Computed values

| Compound | Space group | System | Method | Work function [eV] |
|---|---|---|---|---|
| PtAuAg2 | Pmm2 | (110) surface, 4.6 Å film | PBEsol | 5.3 |